A two-dimensional (2D) nanosheet of VZr2Te6 (C2/m) (thickness 1 layer) was studied in rVV10, where its density of states within about 0.2 eV of the Fermi energy equals 0.597 states/eV per atom, its spin polarization near E_F equals 67.16 % and its maximum atom-resolved spin moment equals 1.617 Bohr magnetons.
The (001) surface of Ir3Co4 (P-1) (11.6 Å film) was studied in PBEsol, where its density of states within about 0.2 eV of the Fermi energy equals 1.429 states/eV per atom, its spin polarization near E_F equals -12.79 % and its maximum atom-resolved spin moment equals 1.652 Bohr magnetons.
Within r2SCAN-L, the (110) surface of Na3BrI2 (I4/mmm) (15.7 Å film) is found to have an electron affinity χ of 1.77 eV.
Within r2SCAN+SOC, SrAg2GaSn (Imm2) is found to have a formation energy of -0.35 eV atom⁻¹.